DFT results

W3Mo2N5 [Cm]; DFT (PBEsol); atomic volume 10.0 Å³ per atom
VRuCoNi [Pmmm]; DFT-LDA; total magnetic moment per atom 0.03 Bohr magnetons per atom
Na₂SrSe₂ [P3̄m1]; DFT (PBEsol); atomic volume 27.0 Å³ per atom
Pt₃Ni [P4/mmm]; vdW-DF-C09; total magnetic moment per atom 0.30 Bohr magnetons per atom
Sr2CaMgCl8 [Cmmm]; r2SCAN meta-GGA; average electron effective mass 0.57 mₑ
Ga₄Al₂N₅P [Cm], at 4 GPa; SevenNet-l3i5 (machine-learned potential); atomic volume 12.2 Å³ per atom
RbLiH₂Br₂Cl₂ [C2], +2.4% uniaxial strain along [010]; HSE06 hybrid DFT; longest Li bond length in the first coordination shell 2.512 Å
ZrWN₂ [P6̄], -3% biaxial strain in the (0001) plane; r2SCAN meta-GGA; cell parameter a 5.115 Å; c-axis length 5.968 Å; density 11.16 g/cm^3; nearest-neighbor distance averaged over all atoms 2.072 Å; shortest W nearest-neighbour distance 1.972 Å; longest W bond length in the first coordination shell 2.136 Å
CaYPd₂As₂ [P3̄m1]; optB88-vdW; computed electronic band gap 0.00 eV
LiTaSe₃ [R3c]; QSGW; computed min. direct gap 1.362 eV
pyrite iridium(IV) selenide; HSE06 hybrid DFT; average DOS within approximately ±0.4 eV of the Fermi level 0.657 states/eV per atom; G_H 68.65 GPa; modulus of elasticity (Hill average) 179.6 GPa; second-order elastic constant C11 269.7 GPa; second-order elastic constant C12 98.59 GPa; second-order elastic constant C44 59.22 GPa
antiperovskite tetracobalt nitride; SCAN; total magnetic moment per atom 1.32 Bohr magnetons per atom
FeRhIr4 [Amm2]; PET-OMat-S (machine-learned potential); G_H 108.2 GPa; modulus of elasticity (Hill average) 277.0 GPa; Voigt-Reuss-Hill Poisson ratio ν_VRH 0.281; longitudinal acoustic velocity (polycrystalline average) 4.409 km/s; v_t (polycrystal) 2.435 km/s; Debye temperature Θ_D from the average sound velocity 334.6 K
Hf₂Mo [C2/m]; BLYP; average DOS within approximately ±0.2 eV of the Fermi level 0.921 states/eV per atom
Pb₄Sn₃S₆Se [Cm], at 1 GPa; r2SCAN meta-GGA; atomic volume 25.9 Å³ per atom
Ag₂GeS₂Te [Cmc2₁]; r2SCAN+rVV10; computed min. direct gap 0.808 eV
Ni₁₀SnSiSe₄ [Cmmm], -0.8% uniaxial strain along [001]; rev-vdW-DF2; average DOS within approximately ±0.4 eV of the Fermi level 0.610 states/eV per atom; strain energy 0.345 meV atom⁻¹; uniaxial stress σ (positive in tension) -1.038 GPa
Ta₂NbW₂Si₄ [C2/m]; PET-OMAD-S (machine-learned potential); G_H 83.13 GPa; modulus of elasticity (Hill average) 216.5 GPa; Voigt-Reuss-Hill Poisson ratio ν_VRH 0.302; longitudinal acoustic velocity (polycrystalline average) 5.111 km/s; v_t (polycrystal) 2.722 km/s; Debye temperature Θ_D from the average sound velocity 364.1 K
Sr₂OTe [P4/nmm]; HSE06 hybrid DFT; computed electronic band gap 2.84 eV
Ru₂Sb₃ [R3̄c]; DFT (PBEsol); average DOS within approximately ±0.2 eV of the Fermi level 0.646 states/eV per atom
Ti₉Hg₃CN₂ [P3̄m1]; MACE-MPA-0 (machine-learned potential); atomic volume 14.6 Å³ per atom
Pd₅AuIn₄ [P4/mmm], +3% biaxial strain in the (100) plane; r2SCAN meta-GGA; atomic volume 17.5 Å³ per atom
TiVGe [I4/mmm]; MACE-MPA-0 (machine-learned potential); atomic volume 15.1 Å³ per atom
Ni2AgSn6 [C2/m], -0.75% biaxial strain in the (001) plane; r2SCAN meta-GGA; longest Ni bond length in the first coordination shell 2.826 Å; lattice strain Δd/d_0 of the (001) planes 0.779 %
bcc argon [Im3̄m]; HSE06+D3; cell parameter a 4.456 Å; density 1.499 g/cm^3; nearest-neighbor distance averaged over all atoms 3.859 Å; vs observed: Ar (solid, Fm-3m): density = 1.67 g/cm³
W₂Ir₃Co₃ [P6̄m2]; r2SCAN meta-GGA (remark: doubtful: it includes the strain energy of another functional's geometry); E_f -0.15 eV/atom
Cs₂Li₄ReO₆ [P3̄m1], on the lattice of Cs2Li4UO6; HSE06 hybrid DFT; computed electronic band gap 1.30 eV
MnFe₃Co₃ [Fmm2], -1.2% uniaxial strain along [010]; DFT (PBEsol); atomic volume 10.8 Å³ per atom
Fe11Si [Cmmm], at 9 GPa; r2SCAN meta-GGA; cell parameter a 3.969 Å; lattice constant b 11.93 Å; c-axis length 5.591 Å; density 8.059 g/cm^3; nearest-neighbor distance averaged over all atoms 2.420 Å; shortest Fe nearest-neighbour distance 2.414 Å
YbPt₅ [P6/mmm], +2.4% uniaxial strain along [0001]; MACE-MPA-0 (machine-learned potential); strain energy 7.710 meV atom⁻¹; uniaxial stress σ (positive in tension) 5.561 GPa
Sr₂In₃GaO₈ [R3̄m]; DD-r2SCANH; computed electronic band gap 4.41 eV
TiMn₂P₂ [I4/mmm]; DFT (PBEsol); density 5.937 g/cm^3; nearest-neighbor distance averaged over all atoms 2.306 Å; cell parameter a 3.739 Å; c-axis length 8.789 Å; mean distance d_avg of the 16 nearest atoms from the Ti site 2.875 Å